{"formula": "M'-LuTaO4", "sg": "P2/c", "case": "Au substituting for Ta, 1 in 4", "xc": "mTASK", "calculated gap between the highest occupied and lowest unoccupied levels [eV]": 2.386}
{"formula": "chlorargyrite (AgCl)", "case": "Pt replacing Ag, 1 in 16", "xc": "HSE", "calculated gap between the highest occupied and lowest unoccupied levels [eV]": 0.931, "total spin moment ms of the cell [μB]": 0.999, "max. atomic spin moment ms [μB]": 0.713}
{"formula": "I5 K3 Na2", "sg": "#71", "case": "Te replacing I (next to 4 K and 2 Na), 1 in 15", "xc": "evGW@r2SCAN", "calculated gap between the highest occupied and lowest unoccupied levels [eV]": 3.437}
{"formula": "W4S7Te", "sg": "Pm", "case": "Br substituting for S (site 6 of 7), 1 in 28", "xc": "HSE06+D3(BJ)", "calculated gap between the highest occupied and lowest unoccupied levels [eV]": 0.000}